Calculated properties

formula, space group, theory, result
monoclinic Sr3Co3O8, Cm, r2SCAN+U, average partial charge on strontium by Bader partitioning 1.62 e; average partial charge on cobalt by Bader partitioning 1.65 e; average partial charge on oxygen by Bader partitioning -1.23 e
hexagonal LaNi3Zn2, P6/mmm, DFT (r2SCAN), average partial charge on lanthanum by Bader partitioning 1.46 e; average partial charge on nickel by Bader partitioning -0.44 e; average partial charge on zinc by Bader partitioning -0.07 e
tetragonal LaFe4B4, P42/n, DFT (r2SCAN), average partial charge on lanthanum by Bader partitioning 1.54 e; average partial charge on iron by Bader partitioning 0.30 e; average partial charge on boron by Bader partitioning -0.69 e
trigonal SrPtSeO6, P312, DFT (r2SCAN), average partial charge on strontium by Bader partitioning 1.72 e; average partial charge on platinum by Bader partitioning 1.66 e; average partial charge on selenium by Bader partitioning 2.81 e; average partial charge on oxygen by Bader partitioning -1.03 e
rhombohedral Rb3PaSb3Se8, R-3m, r2SCAN+rVV10, average partial charge on rubidium by Bader partitioning 0.80 e; average partial charge on protactinium by Bader partitioning 2.07 e; average partial charge on antimony by Bader partitioning 1.09 e; average partial charge on selenium by Bader partitioning -0.97 e
orthorhombic BaNiIn4, Pmma, DFT (r2SCAN), average partial charge on barium by Bader partitioning 1.20 e; average partial charge on nickel by Bader partitioning -0.59 e; average partial charge on indium by Bader partitioning -0.15 e
rhombohedral Cs2RbAu3Sb2, R-3m, r2SCAN+rVV10, average partial charge on cesium by Bader partitioning 0.72 e; average partial charge on rubidium by Bader partitioning 0.81 e; average partial charge on gold by Bader partitioning -0.54 e; average partial charge on antimony by Bader partitioning -0.32 e
monoclinic BaTi2TeO8, C2/m, DFT (r2SCAN), average partial charge on barium by Bader partitioning 1.70 e; average partial charge on titanium by Bader partitioning 2.23 e; average partial charge on tellurium by Bader partitioning 3.55 e; average partial charge on oxygen by Bader partitioning -1.21 e
triclinic AgC2N2H4S, P-1, r2SCAN+rVV10, average partial charge on silver by Bader partitioning 0.56 e; average partial charge on carbon by Bader partitioning 0.44 e; average partial charge on nitrogen by Bader partitioning -1.26 e; average partial charge on hydrogen by Bader partitioning 0.22 e; average partial charge on sulfur by Bader partitioning 0.18 e
trigonal CaCdCoF6, P-31c, r2SCAN+U, average partial charge on calcium by Bader partitioning 1.68 e; average partial charge on cadmium by Bader partitioning 1.53 e; average partial charge on cobalt by Bader partitioning 1.54 e; average partial charge on fluorine by Bader partitioning -0.79 e
rhombohedral NaInS2, R-3m, DFT (r2SCAN), average partial charge on sodium by Bader partitioning 0.86 e; average partial charge on indium by Bader partitioning 1.46 e; average partial charge on sulfur by Bader partitioning -1.16 e
monoclinic K5V2S6, C2/c, r2SCAN+rVV10, average partial charge on potassium by Bader partitioning 0.82 e; average partial charge on vanadium by Bader partitioning 1.46 e; average partial charge on sulfur by Bader partitioning -1.17 e